Calculated properties

cubic antiperovskite Ca3SnN; r2SCAN; electronic mean free path at T = 300 K 4.570 nm
In3 La1 (Pm-3m, no. 221); PBEsol; electronic mean free path at T = 300 K 8.394 nm